Sr-doped polar orthorhombic ZrO2 (Pca2₁) with Sr on 3.12% of cation sites and charge-compensating vacancies on 1.56% of O sites, (001) epitaxial film, biaxial strain of -2%, alloy modelled by one Zr31SrO63 SQS, spatially uniform switching via a tetragonal structure; DFT (PBEsol) (remark: not checked against measurements); transition-state energy for polarization switching, relative to the initial polar state 36.7 meV per formula unit; reaction energy of polarization switching, E_final − E_initial, without dopant rearrangement 28.5 meV per formula unit; ferroelectric polarization P_s along c, half of the total reversal 2P_s 53.1 μC cm⁻²